Computed values

Task: estimate the PBEsol on HSE06 geometries result for In on Si's site next to interstitial Co in diamond cubic Si (space group Fd-3m) (charge 0, spin 1, about C3v symmetry, nucleus: Si with 3 Si at 2.33 to 2.34 Å, 1 In at 2.59 Å and 1 Co at 2.80 Å, 2.8 Å from the atom with the most spin, mean of 3 alike) (remark: the isotropic part lacks core polarization).
Answer: Fermi-contact hyperfine coupling a for silicon-29 -20.3 MHz and ²⁹Si anisotropic HFCC A$_{aniso}$ (A∥ = A$_{iso}$ + 2A_aniso) -3.76 MHz

Q: What does RPBE//rev-vdW-DF2 give for HCOOH* dissociation into HCO* and OH* on Ru(0001) with 2.0 preadsorbed CH$_2$CHCHCH$_2$ per nm² (slab area 1.02 × 10⁻¹⁴ cm² per cell) (remark: not checked against measurements; an adsorbed state may be short-lived)?
A: The reaction energy with each species adsorbed separately is -0.09 eV.

Q: What does r2SCAN molecular dynamics give for one impact of a neutral 25 eV Kr atom on uncovered W(110) substrate (at normal incidence, aiming point 0.1 Å from the highest W atom, line of incidence 0.10 Å from surface W and 1.48 Å from W at a depth of 2.1 Å, substrate at 0 K) (remark: one trajectory, not a mean)?
A: The largest depth attained by Kr along the inward normal from the uppermost host atom (negative above it) is -1.53 Å, the smallest projectile–W internuclear distance during the collision is 1.66 Å and the maximum W recoil energy in the slab is 15.42 eV.

Task: estimate the PBEsol (partly with r2SCAN force constants) + T-matrix and Boltzmann transport result for iron at the tin position (FeSn) in rutile tin dioxide (space group P4$_2$/mnm) (charge state -1, 5 unpaired electrons, free-carrier scattering neglected, defect concentration 1 × 10²⁰ cm⁻³) (remark: the same calculation in r2SCAN missed its lab check on dopants that give free carriers; the defect's scattering is probably a little low; leaves out scattering by the defect's spin or reorientation).
Answer: average phonon-defect relaxation rate 1/τ at 1.5 THz, force-constant change only 0.23 ns⁻¹, average phonon-defect relaxation rate 1/τ at 2 THz, force-constant change only 0.99 ns⁻¹, average phonon-defect relaxation rate 1/τ at 3 THz, force-constant change only 40 ns⁻¹, average phonon-defect relaxation rate 1/τ at 4 THz, force-constant change only 37 ns⁻¹, average phonon-defect relaxation rate 1/τ at 6 THz, force-constant change only 27 ns⁻¹ and average phonon-defect relaxation rate 1/τ at 8 THz, force-constant change only 45 ns⁻¹